Simulation summary

1. Ca2FeNi3P4 (space group P-4m2, #115): PET-OMat-S (machine-learned potential) (remark: not the ground state) formation energy per atom -0.79 eV per atom
2. C3Cr2Ta2 (space group C2/m, #12): r²SCAN+rVV10 formation energy per atom -0.43 eV per atom
3. As2Sb6Sc3Y5 (space group R-3m, #166): PBEsol formation energy per atom -1.15 eV per atom
4. GePtSiTi (space group P4mm, #99): r²SCAN formation energy per atom -0.43 eV per atom
5. CrNiPdPt (space group P2/m, #10): r²SCAN+rVV10 (remark: not the ground state; doubtful: it includes the strain energy of another functional's geometry) formation energy per atom -0.04 eV per atom
6. NbMo3Se2Te6 (space group P3m1): r²SCAN+rVV10 formation energy per atom -0.46 eV per atom
7. FeTi2 (space group Fd-3m, #227): r²SCAN (remark: doubtful: it includes the strain energy of another functional's geometry) formation energy per atom -0.05 eV per atom
8. FeMn5 (space group Amm2, #38): RPA@r²SCAN formation energy per atom 0.04 eV per atom
9. Co4NaO8Y (space group F-43m, #216): rSCAN (remark: doubtful: it includes the strain energy of another functional's geometry) formation energy per atom -1.77 eV per atom
10. CrN4NbV2 (space group R3m, #160): OFR2 (remark: doubtful: it includes the strain energy of another functional's geometry) formation energy per atom -1.08 eV per atom
11. Ru7Ta (space group Fm-3m, #225): r²SCAN formation energy per atom -0.04 eV per atom
12. BaCaZn2 (space group R3m, #160): r²SCAN formation energy per atom -0.19 eV per atom